Simulation summary

crystal, symmetry, system, method, HSE06 refractive index at 546 nm, birefringence at 546 nm from the HSE06 band structure
SbB3O6, C2, wavelength: 546, HSE06 hybrid DFT, 1.81, 0.160